AlGa$_{3}$As$_{3}$Sb (space group No. 160); r²SCAN (remark: doubtful: the gap is so narrow that the bands may be inverted); hole mass (harmonic mean over directions): 0.124 m_e
Nb$_{3}$Si$_{2}$ (space group No. 127); PBEsol; volume: 15.6 Å³/atom
InAg$_{2}$Au (space group No. 164), (10-10) surface, 13.1 Å film; HSE06 (remark: doubtful: it includes the strain energy of another functional's geometry); surface energy: 0.42 J/m2
V$_{4}$SiSb$_{2}$ (space group No. 140); r2SCAN+D3(BJ); calculated band gap: 0.00 eV
Ni$_{2}$SrTeO$_{6}$ (space group No. 146), neutral Ni monovacancy (site 2 of 2), 40-atom cell; PBEsol; net spin moment of the cell: 0.000 μB; largest spin moment on one atom: 1.265 μB
SnGe$_{8}$C (space group No. 8), substitutional Al on the Ge site (site 4 of 8), 1 in 24; GFN1-xTB (tight binding); density of states within about 0.4 eV of the Fermi level: 0.203 states/eV per atom
chalcopyrite GaAgS$_{2}$, substitutional Pt on the Ag site, 12.5% Pt; r²SCAN; lattice constant a: 5.751 Å; lattice constant c: 10.27 Å; mean distance from the doped site to its 4 nearest neighbours: 2.411 Å; change in volume per atom: -1.187 %
Sr$_{2}$SbBr, (001) thin film, about 10 Å thick ({100} on the underlying cubic axes), with Bi for the outermost Sb; HISS; calculated band gap: 1.73 eV
RhKCs$_{2}$Cl$_{6}$ (space group No. 225), neutral Cs monovacancy, 40-atom cell, from the pure elements; PET-OMat-S (machine-learned potential); defect formation energy: 3.92 eV
Pd$_{3}$LiSr$_{3}$ (space group No. 63); r²SCAN; energy of formation: -0.55 eV/atom
FeCo5B2 (space group P21); PET-OMat-S (machine-learned potential); volume: 9.4 Å³/atom
RbMgCrF6 (space group P312), (11-20) surface, 10.5 Å film; HSE06; ionization energy: 8.23 eV